Simulation summary

sapphire (aluminum(III) oxide), As on the O site (As(O)), charge 0, spin 1/2, about C2 symmetry, nucleus: Al with 5 O at 1.78 to 2.18 Å, 2.28 Å from the atom with the most spin, mean of 2 alike by HSE (remark: the isotropic part lacks core polarization) -> ²⁷Al Fermi contact coupling A_iso 69.5 MHz, ²⁷Al anisotropic hyperfine constant b (A∥ = a + 2b) 6.70 MHz
aluminium nitride, Al on the N site (Al(N)), charge 0, spin 1, about C3v symmetry, nucleus: Al with 3 N at 1.90 Å and 1 Al at 2.29 Å, 2.29 Å from the atom with the most spin by PBEsol on HSE06 geometries (remark: the isotropic part lacks core polarization) -> ²⁷Al Fermi contact coupling A_iso -15.9 MHz, ²⁷Al anisotropic hyperfine constant b (A∥ = a + 2b) -0.59 MHz